DFT-LDA run on trigonal WReS3Te in P3m1, no. 156 finished: average DOS within approximately ±0.2 eV of the Fermi level = 0.498 states/eV per atom, largest local magnetic moment (spin contribution) = 0.000 Bohr magnetons
GGA-PBEsol run on ZrSiO4 in P-4m2 (remark: doubtful: it includes the strain energy of another functional's geometry) finished: ΔEf = -2.63 eV per atom [observed: ZrSiO4 (zircon, I41/amd): formation enthalpy -2033.4 kJ/mol (298 K)]